Computed values

- Mo2S4SeTeW, 2D slab, +1.5% in-plane biaxial strain: PBE0@PBE calculated energy band gap 2.71 eV
- Mo2SeS3, sheet, +0.8% biaxial strain in its plane: PW91 ionization energy 5.74 eV
- AsIn2P (R3m): MACE-MPA-0 (machine-learned potential) volume per atom 28.1 Å3/atom
- Cd4S2SeTe (Cm), uniaxial strain ∥ [010]: +3%: Stillinger-Weber (force field) energy relative to the unstrained structure 5.663 meV per atom, uniaxial stress (tension positive) 2.192 GPa